DFT results

Crystal; Symmetry; Case; Method; ΔE_RPBE vs. competing-phase mixture [meV atom⁻¹]
ScZr2VN4; I4/mmm; compare: mixture; RPBE against the same mixture relaxed again; 78
MgZr₂Nb₂Al₅; R-3m, No. 166; compare: mixture; RPBE against the same mixture relaxed again; 53
HfFeSb; F-43m; compare: mixture; RPBE against the same mixture relaxed again; 7
BaTi₄O₃N₃; I4/mmm, No. 139; compare: mixture; RPBE against the same mixture relaxed again; 54
CuMo₂N₃; P-6m2, No. 187; compare: mixture; RPBE against the same mixture relaxed again; 66
LiNiN; Pmc2₁, No. 26; compare: mixture; RPBE against the same mixture; 219
NaRh₅P₃; P4/nmm, No. 129; compare: mixture; RPBE against the same mixture relaxed again; 22
MgNi₂Ga; Fm-3m, No. 225; compare: mixture; RPBE against the same mixture relaxed again; 45
Mo₆NiZn₃N₂; P2₁, No. 4; compare: mixture; RPBE against the same mixture relaxed again; 8
Ta₃V₄Sn₃C₅; R3m, No. 160; compare: mixture; RPBE against the same mixture relaxed again; 110
CsCu₅AuP₂; P4/mmm, No. 123; compare: mixture; RPBE against the same mixture relaxed again; 18
Ho₃Ni₆Ge₂; Im-3m, No. 229; compare: mixture; RPBE against the same mixture; 18